First-principles data

1. Ca2Pt2Cd in Immm: r2SCAN density of electronic states g(E) within roughly 0.2 eV on either side of the Fermi level 0.398 states/eV per atom, free-carrier plasma energy averaged over all directions 5.091 eV, bulk resistivity × MFP, directional mean 14.58 10⁻¹⁶ Ω m²
2. ZnCuAg₂ in P4mm, using the Ir₂CuZn cell parameters: PBEsol nearest-neighbor distance averaged over all atoms 2.549 Å, mean distance d_avg of the 12 nearest atoms from the Ag site 2.721 Å
3. CoIrV in P6₃/mmc, +1.5% biaxial strain in (0001), no Poisson relaxation: MACE-MPA-0 (machine-learned potential) (remark: without LO-TO splitting) highest phonon wavenumber at q = 0 (without LO–TO splitting) 196 cm⁻¹
4. Mg₂CdS₂O in Cm: MACE-MPA-0 (machine-learned potential) formation energy from the elements -1.43 eV per atom